Simulation summary

crystal	space group	method	average nearest-neighbor distance around Ti (CN = 10) [Å]	average nearest-neighbor distance around Hf (CN = 10) [Å]
Zr2HfTiGe4Si4	C2, #5	DFT-r2SCAN	2.809	2.859